Computed values

DFT (r2SCAN) gives Ga4C3 (space group R-3m) a formation energy of 0.42 eV per atom.
DFT (r2SCAN) gives MnAu6Cd (space group C2/m) (remark: doubtful: it includes the strain energy of another functional's geometry) a formation energy of -0.18 eV per atom.
r2SCAN+rVV10 predicts that GaIn$_3$N$_2$Sb$_2$ (space group Pm, #6) has a formation energy of -0.05 eV per atom.
DFT (r2SCAN) gives CsMnRuO$_6$ (space group P$\bar{3}$1m, #162) a formation energy of -1.35 eV per atom.
AM05 predicts that VGa (space group Cmcm, #63) (remark: doubtful: it includes the strain energy of another functional's geometry) has a formation energy of -0.18 eV per atom.
DFT (r2SCAN) predicts that Co$_3$Pd$_2$Fe$_3$ (space group P3m1, #156) (remark: doubtful: it includes the strain energy of another functional's geometry) has a formation energy of 0.09 eV per atom.
DFT-PBEsol predicts that Sc$_2$PdGa$_2$ (space group P4/mbm, #127) has a formation energy of -0.78 eV per atom.
DFT-PBEsol gives Hf$_6$Ga$_2$Si (space group P4/mmm, #123) a formation energy of 0.03 eV per atom.
PET-OMat-S (machine-learned potential) predicts that In$_3$Al$_2$Sb$_3$As$_2$ (space group Cm, #8) has a formation energy of -0.19 eV per atom.
optB86b-vdW gives Mg6Pt2Ag (space group P-3m1) (remark: doubtful: it includes the strain energy of another functional's geometry) a formation energy of -0.48 eV per atom.
hybrid DFT (HSE06) predicts that USnS (space group P4/nmm, #129) (remark: doubtful: the cells may be in different spin or electronic states, so their differences needn't come from the stated change) has a formation energy of -1.31 eV per atom.
hybrid DFT (HSE06) predicts that AuSnSb (space group C2) (remark: doubtful: it includes the strain energy of another functional's geometry) has a formation energy of -0.09 eV per atom.